[RPBE//rev-vdW-DF2] N–H scission of adsorbed N,N'-dimethylacetamidine to adsorbed N,N'-dimethylacetamidinate and adsorbed H on Co/Si-terminated CoSi2(110), HMe-amd: N,N'-dimethylacetamidine, Me-amd: N,N'-dimethylacetamidinate: activation barrier from the adsorbed reactant = 0.63 eV, energy of the transition state relative to the gas-phase reactant = 0.14 eV
[HSE06 on r2SCAN+rVV10 geometries] antipolar orthorhombic (Pbca) ZrO2 doped with 6.25 cat.% Er, charge-compensated by oxygen vacancies on 1.56% of the O sites, epitaxial constraint: polar phase (001), biaxial strain +2%, orientation of lowest energy for this phase, 1 SQS, Zr30Er2O63 (remark: not checked against measurements; 4f levels left out): highest filled level relative to the polar Pca21 film's (aligned at the anions) = -0.09 eV, lowest empty level relative to the polar Pca21 film's (aligned at the anions) = 0.05 eV